crystal, system, method, remark, ΔE_elec of the reactant complex vs. separated reactants [kJ/mol], ΔE_TS1 for Ge–O bond formation and Ge–Si bond cleavage vs. separated reactants [kJ/mol], "electronic energy of the reaction intermediate (bond broken, new group bound to the centre) relative to the isolated reactants [kJ/mol]", electronic energy of TS2 (H transfer) relative to the separated reactants [kJ/mol], electronic energy of the post-reactive complex measured from the reactants at infinite separation [kJ/mol]
"Ge–Si bond-breaking reaction in the etching of SiGe by aqueous OH⁻ with N(CH3)4⁺, modeled by the GeH3-SiH3 cluster", "3 more waters included explicitly, 1 mol dm⁻³ etchant with its components already associated, proceeds directly with no adduct", ωB97M-V/SMD//B3LYP-D4, this method missed its lab check, -23.2, 50.7, 44.6, 66.4, -25.6